{"compound": "Mg3HfTi2Ag6 intermetallic", "space_group": "Cmmm, orthorhombic", "system": "+2% [100] uniaxial strain", "method": "r2SCAN", "density of states within about 0.4 eV of the Fermi level [states/eV per atom]": 0.575, "spin polarisation near the Fermi level [%]": 17.43, "largest spin moment on one atom [μB]": 1.099, "energy relative to the unstrained cell [meV/atom]": 1.606, "uniaxial stress, positive in tension [GPa]": 1.538}
{"compound": "Ni3HgAlGa intermetallic", "space_group": "Pmmm, orthorhombic", "system": "+1% (001) biaxial strain", "method": "PBEsol", "density of states within about 0.4 eV of the Fermi level [states/eV per atom]": 0.486, "energy relative to the unstrained cell [meV/atom]": 1.388, "mean in-plane stress, positive in tension [GPa]": 1.750}
{"compound": "NbCo2 intermetallic", "space_group": "P63/mmc, hexagonal", "system": "+0.8% (0001) biaxial strain", "method": "HSE06", "density of states within about 0.4 eV of the Fermi level [states/eV per atom]": 0.512, "spin polarisation near the Fermi level [%]": -8.59, "largest spin moment on one atom [μB]": 2.050}
{"compound": "barium bismuth oxide (Ba4BiO6)", "space_group": "R-3c, rhombohedral", "method": "PBEsol", "density of states within about 0.4 eV of the Fermi level [states/eV per atom]": 0.235, "shear modulus (Hill average) [GPa]": 33.44, "Young's modulus (Hill average) [GPa]": 87.71, "elastic constant C11 [GPa]": 109.0, "elastic constant C12 [GPa]": 55.52, "elastic constant C13 [GPa]": 51.74}
{"compound": "vanadium palladium silicide (VPdSi)", "space_group": "Pnma, orthorhombic", "method": "PBEsol", "density of states within about 0.4 eV of the Fermi level [states/eV per atom]": 0.853, "spin polarisation near the Fermi level [%]": 17.87, "largest spin moment on one atom [μB]": 0.454}
{"compound": "yttrium scandium niobium silicide (YScNb2Si2)", "space_group": "Ima2, orthorhombic", "method": "HSEsol", "density of states within about 0.4 eV of the Fermi level [states/eV per atom]": 0.628}
{"compound": "VCo3 intermetallic", "space_group": "P63/mmc, hexagonal", "system": "(0001) plane strained biaxially by +3%, remaining dimensions unchanged", "method": "r2SCAN", "density of states within about 0.4 eV of the Fermi level [states/eV per atom]": 0.909, "energy relative to the unstrained cell [meV/atom]": 37.12, "mean in-plane stress, positive in tension [GPa]": 17.35}
{"compound": "NbMo3S7Se", "space_group": "P3m1, trigonal", "method": "r²SCAN+D3(BJ)", "density of states within about 0.4 eV of the Fermi level [states/eV per atom]": 0.201}
{"compound": "Ta2Sn2S7Se", "space_group": "P3m1, trigonal", "method": "optB86b-vdW", "density of states within about 0.4 eV of the Fermi level [states/eV per atom]": 0.320}
{"compound": "Ag2NiGeSe4", "space_group": "I-4, tetragonal", "system": "ferromagnetic", "method": "BLYP", "density of states within about 0.4 eV of the Fermi level [states/eV per atom]": 0.620, "spin polarisation near the Fermi level [%]": -10.80, "largest spin moment on one atom [μB]": 0.432}
{"compound": "Nb2SSeTe2", "space_group": "P3m1, trigonal", "system": "P3m1-ordered, unlike-pair fraction 10%", "method": "HSE06", "density of states within about 0.4 eV of the Fermi level [states/eV per atom]": 0.605}
{"compound": "CuPt-ordered In2AsSb", "method": "MS1", "density of states within about 0.4 eV of the Fermi level [states/eV per atom]": 0.059}
{"compound": "Bi2Ir2O7 pyrochlore", "system": "-0.75% (111) biaxial strain", "method": "PBEsol", "density of states within about 0.4 eV of the Fermi level [states/eV per atom]": 0.336, "energy relative to the unstrained cell [meV/atom]": 1.620, "mean in-plane stress, positive in tension [GPa]": -2.615}
{"compound": "calcium platinum rhodium silicide (Ca2PtRhSi2)", "space_group": "P21/m, monoclinic", "method": "PBEsol", "density of states within about 0.4 eV of the Fermi level [states/eV per atom]": 0.524}
{"compound": "MnCu2Ga intermetallic", "space_group": "P4/mmm, tetragonal", "method": "LDA", "density of states within about 0.4 eV of the Fermi level [states/eV per atom]": 0.476, "largest spin moment on one atom [μB]": 2.551}
{"compound": "NiPd3Au3Al intermetallic", "space_group": "C2/c, monoclinic", "method": "SG4", "remark": "doubtful", "density of states within about 0.4 eV of the Fermi level [states/eV per atom]": 0.564}
{"compound": "iron aluminum germanide (Fe14AlGe)", "space_group": "Cmmm, orthorhombic", "method": "WC", "density of states within about 0.4 eV of the Fermi level [states/eV per atom]": 1.014, "spin polarisation near the Fermi level [%]": 9.31, "largest spin moment on one atom [μB]": 2.189}
{"compound": "Hf12Te3S", "space_group": "P1, triclinic", "system": "+3.6% (001) biaxial strain", "method": "PBEsol", "density of states within about 0.4 eV of the Fermi level [states/eV per atom]": 0.710, "energy relative to the unstrained cell [meV/atom]": 35.61, "mean in-plane stress, positive in tension [GPa]": 7.149}
{"compound": "In3Al2B2N7", "space_group": "I4mm, tetragonal", "system": "external pressure of 6 GPa", "method": "AM05", "density of states within about 0.4 eV of the Fermi level [states/eV per atom]": 0.107}
{"compound": "GePbC2", "space_group": "P3m1, trigonal", "system": "external pressure of 1 GPa", "method": "rev-vdW-DF2", "density of states within about 0.4 eV of the Fermi level [states/eV per atom]": 0.128}
{"compound": "ZrNbNi2Ge2", "space_group": "Pmn21", "method": "vdW-DF3-opt1", "density of states within about 0.4 eV of the Fermi level [states/eV per atom]": 0.567}
{"compound": "barium copper oxide (BaCu3O4)", "space_group": "Pm-3n, cubic", "method": "PBEsol", "density of states within about 0.4 eV of the Fermi level [states/eV per atom]": 0.662}
{"compound": "NbW3S4Se4", "space_group": "P-6m2, hexagonal", "method": "HSE06+D3(BJ)", "density of states within about 0.4 eV of the Fermi level [states/eV per atom]": 0.161}
{"compound": "Mg4La4BiAs3O2", "space_group": "Amm2, orthorhombic", "system": "keeping the Mg4La4BiSb3O2 lattice", "method": "LDA", "density of states within about 0.4 eV of the Fermi level [states/eV per atom]": 0.466}
{"compound": "Al5Zn", "space_group": "Pmma", "method": "rev-vdW-DF2", "density of states within about 0.4 eV of the Fermi level [states/eV per atom]": 0.373}
{"compound": "AgPb2As3", "space_group": "Cc", "method": "r2SCAN", "density of states within about 0.4 eV of the Fermi level [states/eV per atom]": 0.216}
{"compound": "Mg2RhAu3Zn10", "space_group": "Cm", "method": "r2SCAN", "density of states within about 0.4 eV of the Fermi level [states/eV per atom]": 0.300}
{"compound": "titanium niobium cobalt germanide (Ti2NbCo4Ge4)", "space_group": "Immm, orthorhombic", "system": "+1.5% (010) biaxial strain", "method": "LAK", "density of states within about 0.4 eV of the Fermi level [states/eV per atom]": 0.661}
{"compound": "Ta11Cr intermetallic", "space_group": "Cmmm, orthorhombic", "system": "+1.6% (100) biaxial strain", "method": "r2SCAN", "density of states within about 0.4 eV of the Fermi level [states/eV per atom]": 1.204, "energy relative to the unstrained cell [meV/atom]": 6.247, "mean in-plane stress, positive in tension [GPa]": 3.505}
{"compound": "Ti2SSe3", "space_group": "Pmm2, orthorhombic", "system": "keeping the V2SSe3 lattice", "method": "SOGGA", "remark": "doubtful: the average over energy may be far from the value at the Fermi level itself, and can even change the other way", "density of states within about 0.4 eV of the Fermi level [states/eV per atom]": 0.486}
{"compound": "La4Pd3Rh intermetallic", "space_group": "P-1, triclinic", "system": "+2% (001) biaxial strain", "method": "r²SCAN+SOC", "density of states within about 0.4 eV of the Fermi level [states/eV per atom]": 0.686}
{"compound": "Ga2B4N5As", "space_group": "P3m1, trigonal", "method": "HSE06", "density of states within about 0.4 eV of the Fermi level [states/eV per atom]": 0.083}